{"compound": "ordinary Si-Si bond near the interface between SiO2 and Si(001) (model 3)", "system": "1.6 Å into the Si from interface 1, total charge 0, reaction: Si-Si + HCl → Si-Cl + H-Si", "method": "HISS", "remark": "one path at one site in one model; not checked against measurements", "energy of the reaction-path starting point relative to the neutral site and HCl at infinite separation [eV]": 0.68, "FS energy referenced to the separated reactants, neutral site and gas-phase HCl [eV]": 1.17}